- ordered Hf0.75Zr0.25O2 in P-4m2, -1% biaxial strain in the (001) plane: GGA-PBEsol electron effective mass m* 0.97 m_0
- Na5CuO2Te in P4/mmm: GGA-PBEsol electron effective mass m* 0.47 m_0